Simulation summary

At the r²SCAN+D3(BJ) level, Hf3NbS8 (space group P2/m) ([010] axis strained uniaxially by +3%) (remark: doubtful) shows a DOS within ~0.4 eV of EF of 0.256 states/eV per atom.
At the rSCAN level, LiMg2Tl (space group Fm-3m) shows a DOS within ~0.2 eV of EF of 0.223 states/eV per atom and a Fermi velocity averaged over the Fermi surface of 7.082 10⁵ m/s.
According to PET-OMAD-S+D3(BJ) (machine-learned potential), Y2ScInN4 (space group I4/mmm) (under biaxial strain of +1% in the (110) plane) has a strain energy Es of 2.761 meV per atom and an average in-plane normal stress (+ tensile, − compressive) of 3.461 GPa.
According to GGA-PBE, WZ GaAs (remark: doubtful) has a ρ_calc of 5.055 g cm⁻³. Experiment gives GaAs (cubic, F-43m) a density of 5307 kg/m³ (single crystal).
According to MACE-MPA-0 (machine-learned potential), WNbSi4 (space group P4/mmm) (remark: without LO-TO splitting) has an ω_max(Γ) of 390 cm-1.
According to PBE+D3(BJ), TiSSe (space group P3m1) has a C13 of 14.85 GPa, a C33 of 51.90 GPa and a C44 of 19.90 GPa.
According to PBE+U, α-Fe2O3 (space group R-3c) (remark: doubtful: the run may have ended in a false, metastable or unconverged electronic or spin state) has a maximum site-projected spin moment of 4.097 μB. Measurements on it find an ordered moment of 4.9 μB (α, for Fe).
At the SevenNet-0 (machine-learned potential) level, Mg3MnZn2O6 (space group P3m1) (P3m1 ordering, 25% unlike pairs) (remark: not the ground state) shows a volume per atom of 12.6 A^3/atom.
According to DFT-LDA, CaZn9Co2 (space group P6/mmm) has a calculated energy band gap of 0.00 eV.
According to PET-OMAD-S (machine-learned potential), NiAs-type AlP (space group P63/mmc) has a volume per atom of 15.9 A^3/atom.
According to r²SCAN, NbW3 (space group Cmmm) has a DOS within ~0.2 eV of EF of 0.368 states/eV per atom and a Fermi velocity averaged over the Fermi surface of 7.574 10⁵ m/s.
According to HSE06@PBE, W2Mo2S5Se3 (space group Pm) (ε = +2.4% along [100], all other strain components zero) has a calculated energy band gap of 1.24 eV.
At the optB86b-vdW level, InGa3Se4 (space group P3m1) ([11-20] axis strained uniaxially by -1.2%) shows a calculated energy band gap of 0.58 eV.
At the AM05 level, LuYAl2O6 (space group P4/mmm) (at 6 GPa) shows a calculated energy band gap of 2.92 eV.
According to GGA-PBE, MgZnSiO4 (space group C2/m) (-3% uniaxial strain along [010]) (remark: doubtful) has a mh* (harmonic average over directions) of 2.941 mₑ.
According to DFT-LDA, Sc2TaNbO8 (space group P2) (-2.4% uniaxial strain along [100]) (remark: doubtful) has a mh* (harmonic average over directions) of 1.226 mₑ.